formula & space group & case & method & remark & average electron effective mass [m_0] \\
\hline
Sn3GeO4 & P21, no. 4 & (010) plane strained biaxially by -3% & LDA & - & 0.30 \\
Mg2SiSe6S & - & two-dimensional (2D) nanosheet & PBE & - & 0.33 \\
Mg5Zn2O7 & C2/m, no. 12 & ε_[010] = +3%, uniaxial & r2SCAN+D4 & - & 0.33 \\
Cd4ZnSe5 & I-4m2, no. 119 & [001] axis strained by +1.6%, remaining dimensions unchanged & r²SCAN & - & 0.10 \\
Pb2TiZrO6 & P4/mmm & - & PBE & doubtful & 0.28 \\
Cd4TeS3 & P-43m & +2.4% uniaxial strain along [111], other dimensions held & PBE+D3(BJ) & - & 0.09 \\
InB2N3 & Fmm2, no. 42 & - & LDA & - & 0.39 \\
Zn2SSe & Cm, no. 8 & - & r²SCAN & - & 0.16 \\
GaAl2Sb3 & Imm2, no. 44 & [010] axis strained by +2%, remaining dimensions unchanged & AM05 & - & 0.04 \\
alpha-NaOH & Cmcm, no. 63 & (001) plane strained biaxially by +3% & SCAN & - & 0.51 \\
In3GaO6 & R3, no. 146 & (0001) plane strained biaxially by -0.75% & PBEsol & - & 0.17 \\
Sr2TiSnO6 & Fm-3m, no. 225 & using the Ba2TiSnO6 cell parameters & vdW-DF-C09 & - & 0.45 \\
MgZn4O5 & Imm2 & -1.2% uniaxial strain along [010] & r²SCAN & - & 0.23 \\
Al3SbAs2 & P3m1, no. 156 & - & PBE & - & 0.09 \\
Ge2HfSiN4O2 & P1, no. 1 & ε_[010] = +2%, uniaxial & PBE & - & 0.44 \\
rhombohedral ScCuO2 & - & 1.5 GPa & AM05 & - & 0.66 \\